Calculated properties

Crystal  Symmetry  Functional  Result
B4P2AsSb  P-4m2  PBE0  theoretical energy band gap 2.13 eV
MnPdNi2  P4/mmm  r2SCAN-L  average volume per atom 12.6 A^3/atom